First-principles data

1. aqueous [Fe(CH3O3S)(H2O)5]²⁺, octahedral, sextet, ligand bound by 1 sulfuryl O; ligand, in any protonation state: methanesulfonate: B3LYP-D4/C-PCM with no outer waters bond length from Fe to the ligand's sulfuryl O 1.923 Å, shortest Fe–OH2 bond length 2.047 angstrom, greatest iron–oxygen bond length to an aqua ligand 2.069 angstrom